Calculated properties

HSE06 on r2SCAN geometries predicts that an O atom (bonded to 1 In, 1 Ga and 2 Zn; 3.50 Å from the defect) at interstitial H (charge -1; as H on metal; nearest metals In at 1.8 Å, In at 2.9 Å, Zn at 3.3 Å, In at 3.4 Å and Zn at 3.5 Å) in InGaZnO4 (amorphous, low density, 5.24 g/cm³) (remark: such values missed their lab check; a learned potential made the glass; usually not the lowest form at this charge) has a ¹⁷O C_Q of 1.70 MHz.